r2SCAN+rVV10 predicts that monoclinic K3LaP2S8 (space group P21/c) has an average Bader volume of K of 21.8 Å^3, an average Bader volume of La of 20.6 Å^3, an average Bader volume of P of 9.8 Å^3 and an average Bader volume of S of 32.1 Å^3.
r2SCAN+rVV10 predicts that orthorhombic Rb2MgSiS4 (space group Fddd) has an average Bader volume of Rb of 30.4 Å^3, an average Bader volume of Mg of 5.9 Å^3, an average Bader volume of Si of 5.7 Å^3 and an average Bader volume of S of 38.4 Å^3.